DFT results

Compound, Symmetry, Case, Method, DOS near EF (about ±0.4 eV) [states/eV per atom]
Pt₃SnZrSe₁₀, #156, "Bi_Se (site 7 of 10), substituted fraction x = 1/30", vdW-DF2, 0.289
Sn₂Ta, #140, "Ga_Sn, substituted fraction x = 1/16", PBEsol, 0.532